Simulation summary

## NpCuLa2S5 in #36
DFT (r2SCAN) results
J_s: 0.23 T
Fermi-level spin polarization: 66 %